formula  space group  theory  density of electronic states at ε_F [per eV per atom]
MgMnZn₄  #216  r²SCAN  0.22